{"compound": "reaction of HCl with Al(OH)2(H2O)–OAl(OH)2(H2O) (model compound for Al2O3) that cleaves the Al–O linkage in aqueous solution", "system": "pathway with the new ligand coordinating to the metal first, 3 additional explicit waters, preformed etchant complex at 1 mol/L", "method": "PBE0-D3(BJ)/SMD//B3LYP-D4", "remark": "this method missed its lab check; includes the metal's uptake of water; the metal may hold too few waters; forms with a further bridge, which can be much lower, were left out", "Gibbs free energy of association of the separated reactants into the reactant complex at 25 °C [kJ/mol]": -45.6, "ΔG‡(TS1) vs. separated reactants (Al–Cl formation, 25 °C) [kJ/mol]": -12.5, "ΔG of the intermediate vs. separated reactants (bond intact, new ligand other than H2O on the metal, 25 °C) [kJ/mol]": -26.1, "ΔG_TS2 relative to the free reactants (Al-O breaking, T = 25 °C) [kJ/mol]": 11.2, "free energy of the product complex with respect to the isolated reactants at 25 °C [kJ/mol]": -23.0}
{"compound": "Ge-Si bond breaking by F⁻(aq) in SiGe modeled as a Ge(SiH3)3-SiH3 cluster", "system": "microsolvated by 3 additional H2O, c(etchant) = 1 mol/L, direct path without an adduct", "method": "ωB97M-V/SMD//B3LYP-D4", "remark": "this method missed its lab check", "Gibbs free energy of association of the separated reactants into the reactant complex at 25 °C [kJ/mol]": 35.1, "ΔG(TS1) vs. separated reactants (Ge-F forms, Ge-Si breaks, 25 °C) [kJ/mol]": 175.0, "Gibbs free energy of the intermediate (bond cleaved, new group on the central atom) relative to the separated reactants at 25 °C [kJ/mol]": 173.6, "Gibbs energy change from the separated reactants to transition state 2 (formation of the Ge–O bond accompanied by hydrogen transfer) at 25 °C [kJ/mol]": 182.5, "free energy of the product complex with respect to the isolated reactants at 25 °C [kJ/mol]": 64.2}